Simulation summary

(101)-oriented Pt1 V8 surface in No. 139 by PBE → surface energy γ 2.6 J/m²
LiBa2I5 in I4/mcm, (112) surface by r2SCAN+rVV10 → surface energy γ 0.3 J/m²
In2 Ni1 in No. 139 by r²SCAN → magnetic moment per atom 0.0 Bohr magnetons per atom
Mo5 N6 in No. 193 by r²SCAN → enthalpy of formation -0.6 eV/atom
Ag2 Na1 S4 Ta1 in No. 121 by r2SCAN+rVV10 → crystallographic density D_x 5.34 g/cm^3, formation energy ΔE_cp relative to the most competing phases 20 meV per atom, atomisation energy per atom 4.31 eV/atom
threefold vacancy beside Y in HfO2 at Δμ(O) = −3 eV by VASP (PBEsol, Makov-Payne) → first-electron trap depth 1.30 eV, defect relaxation energy for the first captured electron 1.02 eV, effective Hubbard U of the defect 0.713 eV, E_bind 0.765 eV
La1 O4 Ta1 in No. 88 by r²SCAN → enthalpy of formation -3.5 eV/atom
(100)-oriented As2 Pd1 Sr2 surface in No. 71 by r²SCAN → work function Φ 2.0 eV
fcc Th by PBE → enthalpy of formation 0.0 eV/atom
sample of CuBr with 10^16.4 Li and 10^18.4 Ag dopant atoms per cubic centimeter that was grown at 200 °C (anion share 1, hydrogen pressure 10^−3 bar) before annealing at 200 °C by VASP (PBEsol with hybrid band edges) (remark: hydrogen from H2 or its compound with the anion, whichever gives it the lower chemical potential) → decimal logarithm of the hole number density per cubic centimetre 15.55, base-10 logarithm of the compensating charge per cubic centimeter 19.28, supersaturation Δμ -0.277 eV
cubic perovskite CsSrBr3 by r²SCAN → average volume per atom 42 Å³ per atom
Ga4 Ir4 Sn1 in No. 99, no spin by r²SCAN → enthalpy of formation -0.4 eV/atom
KZnP in P63/mmc by r2SCAN+rVV10 → enthalpy of formation -0.6 eV/atom
Al1 Ba1 La1 in No. 63 by PBE → calculated band-gap energy 0.0 eV
ZnTe doped to 10^18.3 cm⁻³ with nitrogen, grown at 1000 °C in 10^−1 bar of hydrogen with the anion chemical potential a fraction 0.45 of the way from the anion-poor to the anion-rich limit, and subsequently annealed at 500 °C by VASP (PBEsol) → decimal logarithm of the hole number density per cubic centimetre 18.88, acceptor depth 0.0447 eV, base-10 logarithm of the equilibrium solubility in cm⁻³ 17.29, supersaturation Δμ 0.262 eV
Li2 Na4 O5 Sn1 in No. 107 by r2SCAN+rVV10 → crystallographic density D_x 3.72 g/cm^3, formation energy ΔE_cp relative to the most competing phases 27 meV per atom, atomisation energy per atom 3.93 eV/atom
Br2 F2 Sn1 in No. 139 by rev-vdW-DF2 → crystallographic density D_x 3.97 g/cm^3
(001)-oriented Cs1 Pt2 Zn1 surface in No. 65 by PBE → work function Φ 1.4 eV
Ir4In3GeB2 in C2 by r²SCAN → crystallographic density D_x 12.94 g/cm^3, atomisation energy per atom 5.41 eV/atom, DOS(E_F) 0.298 per eV per atom
Ca2SiS4 in Fd-3m by r²SCAN → enthalpy of formation -1.6 eV/atom
Br6 Sn2 Sr1 in No. 12 by rev-vdW-DF2 → enthalpy of formation -1.2 eV/atom
(10-11)-oriented Cd1 Cl6 Hg2 surface in No. 162 by r2SCAN+rVV10 → surface energy γ 0.2 J/m²
(103)-oriented B1 Mn1 W1 surface in No. 62 by r²SCAN → surface energy γ 3.3 J/m²
PtAl2 (C1) at Al richness 0.75 by VASP (PBEsol) → relative surface area of the dominant facets 69.7 %, average electronic work function (EWF) 4.28 eV, mean surface stress ⟨f⟩ -0.465 N/m
S2 Sb2 Te1 in No. 62 by HSE06 → calculated E_g (direct) 1.08 eV
Ca3La8N9H2 in C2/m, (010) surface by r2SCAN+rVV10 → work function Φ 2.2 eV
(121)-oriented As4 Ba3 Li4 surface in No. 71 by r2SCAN+rVV10 → surface energy γ 0.7 J/m²
4H-SiC, doped with 10^20.7 cm⁻³ Al, grown at 2200 °C with anion share 0.5 and 10^−1 bar of hydrogen, annealed at 1200 °C by VASP (PBEsol with hybrid band edges) (remark: hydrogen from H2 or its compound with the anion, whichever gives it the lower chemical potential) → decimal logarithm of the hole number density per cubic centimetre 18.03, base-10 logarithm of the equilibrium solubility in cm⁻³ 20.27, supersaturation Δμ 0.329 eV
system SnHClBr(CH3) by VASP (PBE-MBD) → U_latt 63.4 kJ mol⁻¹, V_m 85.9 cm³/mol
ZIF built from Zn nodes and linkers having F in position 2 and N in positions 4 and 5 by our DFT code (PBE-D4) → bulk modulus B (isotropic strain) 9.82 GPa, static dielectric constant 1.97, mass per unit volume 0.937 g/cm^3
Si: the Si(001) surface with 4 O and 1 H added, structure 8cf40d by our DFT code (PBEsol) → E − E_initial -0.11 eV
Al1 Ga1 La2 O6 in No. 148 by r²SCAN → average volume per atom 11 Å³ per atom